When a Mg interstitial (Mg_{i}) in IGZO [R3m] (ordered host, defect charge +2, defect density 1E20/cm³, carrier scattering of phonons omitted, direction-averaged) is calculated with r2SCAN + T-matrix and Boltzmann transport (remark: this method missed its lab check on dopants that give free carriers; the defect's scattering is probably a little low; the real, disordered material conducts heat much less well), the κL (300 K, boundary MFP 20 nm) is 4.53 W/(m K), the κL (300 K, boundary MFP 100 nm) is 7.54 W/(m K) and the κL (300 K, boundary MFP 1000 nm) is 13.1 W/(m K).
We ran HSE06 (partly with r2SCAN force constants) + T-matrix and Boltzmann transport on Ta on Si's site in 3C-SiC [F-43m] (charge +1, no free-carrier scattering, 1e20 defects/cm³) (remark: the same calculation in r2SCAN missed its lab check on dopants that give free carriers; the defect's scattering is probably a little low; from a small supercell, whose images affect the defect strongly) and found that its κL (300 K, boundary MFP 20 nm) is 30.7 W/(m K), its κL (300 K, boundary MFP 100 nm) is 65.6 W/(m K) and its κL (300 K, boundary MFP 1000 nm) is 97.6 W/(m K).
We ran r2SCAN + T-matrix and Boltzmann transport on substitutional Pt (Pt_{Si}) in diamond cubic elemental silicon [Fd-3m] (q = +1, 1 unpaired spin, without phonon-carrier scattering) (remark: this method missed its lab check on dopants that give free carriers; leaves out scattering by the defect's spin or reorientation; rough, as it's largely extrapolated to long waves; rough, as its electronic state depends on the k-points) and found that its lattice thermal conductivity at 300 K for a defect concentration of 1 × 10²¹ cm⁻³ is 11.3 W/(m K).
When Nb replacing Al (Nb_{Al}) in α-aluminum(III) oxide (q = +2, without phonon-carrier scattering, orientational average) is calculated with HSE06 (partly with r2SCAN force constants) + T-matrix and Boltzmann transport (remark: the same calculation in r2SCAN missed its lab check on dopants that give free carriers; the defect's scattering is probably a little low; may not be converged in the phonon mesh), the κL at 300 K with 1 × 10¹⁷ defects/cm³ is 37.3 W/(m K), the lattice thermal conductivity at 300 K for a defect concentration of 1 × 10¹⁸ cm⁻³ is 37.1 W/(m K), the lattice thermal conductivity at 300 K for a defect concentration of 1 × 10¹⁹ cm⁻³ is 35.4 W/(m K), the lattice thermal conductivity (LTC) with 1 × 10^20 defects/cm^3 at T = 300 K is 27.0 W/(m K) and the lattice thermal conductivity at 300 K for a defect concentration of 1 × 10²¹ cm⁻³ is 13.5 W/(m K).
When Zn on Al's site in wurtzite AlN [P63mc] (charge -1, no free-carrier scattering, averaged over directions) is calculated with r2SCAN + T-matrix and Boltzmann transport (remark: this method missed its lab check on dopants that give free carriers; the defect's scattering is probably a little low), the κL at 300 K with 1 × 10¹⁷ defects/cm³ is 344 W/(m K), the lattice thermal conductivity at 300 K for a defect concentration of 1 × 10¹⁸ cm⁻³ is 336 W/(m K), the lattice thermal conductivity at 300 K for a defect concentration of 1 × 10¹⁹ cm⁻³ is 288 W/(m K), the lattice thermal conductivity (LTC) with 1 × 10^20 defects/cm^3 at T = 300 K is 166 W/(m K) and the lattice thermal conductivity at 300 K for a defect concentration of 1 × 10²¹ cm⁻³ is 62.5 W/(m K).
When a F interstitial (F_{i}) in wurtzite zinc monoxide (q = -1, without phonon-carrier scattering, orientational average) is calculated with r2SCAN + T-matrix and Boltzmann transport (remark: this method missed its lab check on dopants that give free carriers; the defect's scattering is probably a little low), the κL at 300 K with 1 × 10¹⁷ defects/cm³ is 48.1 W/(m K), the lattice thermal conductivity at 300 K for a defect concentration of 1 × 10¹⁸ cm⁻³ is 47.9 W/(m K), the lattice thermal conductivity at 300 K for a defect concentration of 1 × 10¹⁹ cm⁻³ is 46.5 W/(m K), the lattice thermal conductivity (LTC) with 1 × 10^20 defects/cm^3 at T = 300 K is 36.8 W/(m K) and the lattice thermal conductivity at 300 K for a defect concentration of 1 × 10²¹ cm⁻³ is 16.6 W/(m K).
We ran HSE06 (partly with r2SCAN force constants) + T-matrix and Boltzmann transport on a Li interstitial (Li_{i}) in cubic diamond (carbon) (defects of charge +1, ignoring scattering from mobile carriers) (remark: the same calculation in r2SCAN missed its lab check on dopants that give free carriers; from a small supercell, whose images affect the defect strongly) and found that its κL at 300 K with 1 × 10¹⁷ defects/cm³ is 2610 W/(m K), its lattice thermal conductivity at 300 K for a defect concentration of 1 × 10¹⁸ cm⁻³ is 2580 W/(m K), its lattice thermal conductivity at 300 K for a defect concentration of 1 × 10¹⁹ cm⁻³ is 2320 W/(m K), its lattice thermal conductivity (LTC) with 1 × 10^20 defects/cm^3 at T = 300 K is 1520 W/(m K) and its lattice thermal conductivity at 300 K for a defect concentration of 1 × 10²¹ cm⁻³ is 778 W/(m K).
We ran HSE06 (partly with r2SCAN force constants) + T-matrix and Boltzmann transport on interstitial H in zinc-blende GaAs [F-43m] (charge +1, no free-carrier scattering, 1e20 defects/cm³) (remark: the same calculation in r2SCAN missed its lab check on dopants that give free carriers; the defect's scattering is probably a little low; from a small supercell, whose images affect the defect strongly; rough, as an atom is too loosely held to be harmonic) and found that its κL (300 K, boundary MFP 20 nm) is 6.16 W/(m K), its κL (300 K, boundary MFP 100 nm) is 12.2 W/(m K) and its κL (300 K, boundary MFP 1000 nm) is 20.2 W/(m K).
We ran r2SCAN + T-matrix and Boltzmann transport on Ca replacing In (Ca_{In}) in zinc blende indium monoarsenide [F-43m] (q = -1, defect density 1×10²⁰ cm⁻³, without phonon-carrier scattering) (remark: this method missed its lab check on dopants that give free carriers; the host's gap nearly or wholly closes in this functional) and found that its κ_lat at 300 K with the defects modeled as pure mass disorder is 20.1 W/(m K).
When V on Si's site in beta-Si3N4 [P63/m] (charge -1, 2 unpaired electrons, no free-carrier scattering, 1e20 defects/cm³) is calculated with HSE06 (partly with r2SCAN force constants) + T-matrix and Boltzmann transport (remark: the same calculation in r2SCAN missed its lab check on dopants that give free carriers; the defect's scattering is probably a little low; leaves out scattering by the defect's spin or reorientation; this method makes the pure crystal's conductivity far too high), the in-plane (⊥ c) lattice thermal conductivity at 300 K is 67.1 W/(m K) and the lattice contribution to the thermal conductivity in the c direction at 300 K is 121 W/(m K).
We ran r2SCAN + T-matrix and Boltzmann transport on La replacing Hf (La_{Hf}) in monoclinic hafnium(IV) oxide (q = -1, without phonon-carrier scattering, orientational average) (remark: this method missed its lab check on dopants that give free carriers; the defect's scattering is probably a little low; the host's anharmonic force constants fit less well than usual) and found that its κL at 300 K with 1 × 10¹⁷ defects/cm³ is 13.0 W/(m K), its lattice thermal conductivity at 300 K for a defect concentration of 1 × 10¹⁸ cm⁻³ is 13.0 W/(m K), its lattice thermal conductivity at 300 K for a defect concentration of 1 × 10¹⁹ cm⁻³ is 12.7 W/(m K), its lattice thermal conductivity (LTC) with 1 × 10^20 defects/cm^3 at T = 300 K is 10.9 W/(m K) and its lattice thermal conductivity at 300 K for a defect concentration of 1 × 10²¹ cm⁻³ is 5.98 W/(m K).
When Bi replacing Ga (Bi_{Ga}) in wurtzite gallium mononitride (charge state 0, orientational average) is calculated with r2SCAN + T-matrix and Boltzmann transport (remark: this method missed its lab check; rough, as it's largely extrapolated to long waves), the lattice thermal conductivity at 300 K for a defect concentration of 1 × 10²¹ cm⁻³ is 22.5 W/(m K).
When Br on Ge's site in zinc-blende GeSi [F-43m] (ordered model, charge +1, no free-carrier scattering, 1e20 defects/cm³) is calculated with HSE06 (partly with r2SCAN force constants) + T-matrix and Boltzmann transport (remark: the same calculation in r2SCAN missed its lab check on dopants that give free carriers; rough, as its electronic state depends on the k-points; the real, disordered material conducts heat much less well; rough, as an atom is too loosely held to be harmonic), the κ_lat at 300 K with the defects modeled as pure mass disorder is 130 W/(m K) and the LTC at 300 K with the defect modelled solely by changes in interatomic force constants is 36.5 W/(m K).
When a vacancy on In's site in bixbyite In2O3 [Ia-3] (C2-symmetric In site, charge -3, no free-carrier scattering) is calculated with HSE06 (partly with r2SCAN force constants) + T-matrix and Boltzmann transport (remark: the same calculation in r2SCAN missed its lab check on dopants that give free carriers; the defect's scattering is probably a little low; the change in the bonds probably reaches beyond the atoms calculated; a lower structure may have been missed; this charge state may not be the stable one), the κL at 300 K with 1 × 10¹⁷ defects/cm³ is 12.8 W/(m K), the lattice thermal conductivity at 300 K for a defect concentration of 1 × 10¹⁸ cm⁻³ is 12.7 W/(m K), the lattice thermal conductivity at 300 K for a defect concentration of 1 × 10¹⁹ cm⁻³ is 12.3 W/(m K) and the lattice thermal conductivity (LTC) with 1 × 10^20 defects/cm^3 at T = 300 K is 9.90 W/(m K).
We ran r2SCAN + T-matrix and Boltzmann transport on Mg replacing Ga (Mg_{Ga}) in zinc blende gallium(III) antimonide (q = -1, defect density 1×10²⁰ cm⁻³, without phonon-carrier scattering) (remark: this method missed its lab check on dopants that give free carriers; the defect's scattering is probably a little low) and found that its κL (300 K, boundary MFP 20 nm) is 3.89 W/(m K), its κL (300 K, boundary MFP 100 nm) is 8.07 W/(m K) and its κL (300 K, boundary MFP 1000 nm) is 15.1 W/(m K).
We ran r2SCAN + T-matrix and Boltzmann transport on F on O's site in rutile GeO2 [P42/mnm] (charge +1, no free-carrier scattering, averaged over directions) (remark: this method missed its lab check on dopants that give free carriers; the defect's scattering is probably a little low) and found that its κL at 300 K with 1 × 10¹⁷ defects/cm³ is 53.5 W/(m K), its lattice thermal conductivity at 300 K for a defect concentration of 1 × 10¹⁸ cm⁻³ is 53.5 W/(m K), its lattice thermal conductivity at 300 K for a defect concentration of 1 × 10¹⁹ cm⁻³ is 53.0 W/(m K), its lattice thermal conductivity (LTC) with 1 × 10^20 defects/cm^3 at T = 300 K is 48.7 W/(m K) and its lattice thermal conductivity at 300 K for a defect concentration of 1 × 10²¹ cm⁻³ is 32.2 W/(m K).